Within r2SCAN and r2SCAN+rVV10, Ba₈Sb₄OF₂ (space group I4/mmm, #139) (remark: has imaginary modes) is found to have a high-frequency dielectric constant of 7.46, a refractive index (RI) of 2.73, an optical anisotropy Δn of 0.132, a reflectance in the transparent region below the gap of 0.215, an electronic polarizability volume of 83.1 Å³ per formula unit and a highest polar LO phonon frequency of 291 cm-1.

Within r2SCAN meta-GGA, γ-MoC (space group P-6m2) is found to have a thermal expansion coefficient along the a axis at room temperature of 4.2 10⁻⁶/K, a b-axis CTE at room temperature of 4.2 10⁻⁶/K and an axial thermal expansivity αc at room temperature of 3.7 10⁻⁶/K. As measured, MoC (hexagonal) has a linear thermal expansion coefficient of 5.76 10⁻⁶/K.

Sr₂CaPtO₆ (space group P2₁/c, #14) was studied in r2SCAN meta-GGA, where its rms atomic displacement of strontium per Cartesian direction at 0 K equals 0.043 Å, its rms atomic displacement of calcium per Cartesian direction at 0 K equals 0.043 Å, its rms atomic displacement of platinum per Cartesian direction at 0 K equals 0.026 Å and its rms atomic displacement of oxygen per Cartesian direction at 0 K equals 0.061 Å.

The Li 1s XPS peak of Li₂BaMg₂Si₂ (space group R-3m, #166) (reference: lithium, in space group 229) was studied in r2SCAN meta-GGA, where its binding energy with respect to EF equals 54.58 eV, its XPS binding energy shift equals -0.12 eV, its initial-state shift equals -0.68 eV and its core-hole screening contribution to the binding energy shift equals 0.56 eV.